crystal & system & functional & remark & result \\
\hline
antisite silicon on the nickel sublattice of NiSi at 1.7 Å depth from the Ni/Si-terminated (111) surface & axes b < a < c & rev-vdW-DF2 & this method missed its lab check on pure metals; metastable, as the impurity lies lower away from the site & Si-on-Ni substitutional formation energy E$_{form}$ with chemical potentials from the elemental solids (Ni ferromagnetic) 1.95 eV; impurity segregation energy, E(this site) − E(same site type 4.0 Å deep) -0.44 eV \\
single P-for-Ru substitution 1.3 Å under the terminating Al plane of RuAl(100) & - & BEEF-vdW on rescaled rev-vdW-DF2 geometries & the same calculation in rev-vdW-DF2 missed its lab check on pure metals; run without spin, though it may be magnetic; metastable, as the impurity lies over 1 eV lower away from the site & substitution energy of P for Ru (P referenced to gas-phase PH$_{3}$ minus 3/2 H$_{2}$, Ru to solid Ru) 1.47 eV; impurity segregation energy, E(this site) − E(same site type 4.3 Å deep) 0.52 eV \\
one Cl atom replacing one Al atom 5.3 Å under the Al-terminated (110) face of Al$_{3}$Ta & - & r²SCAN+rVV10 on rescaled rev-vdW-DF2 geometries & the same calculation in rev-vdW-DF2 missed its lab check on pure metals & reaction energy for substituting Cl for Al, consuming HCl(g) and yielding ½ H$_{2}$(g) and Al(s) 4.19 eV \\
Al in place of one Si atom in the top plane of the Si-terminated tetragonal MoSi2(112) surface & - & RPBE on rescaled rev-vdW-DF2 geometries & the same calculation in rev-vdW-DF2 missed its lab check on pure metals & substitutional energy of Al at the Si site (μ_Al and μ_Si from the pure solids) -0.24 eV; impurity segregation energy, E(this site) − E(same site type 4.4 Å deep) -0.42 eV \\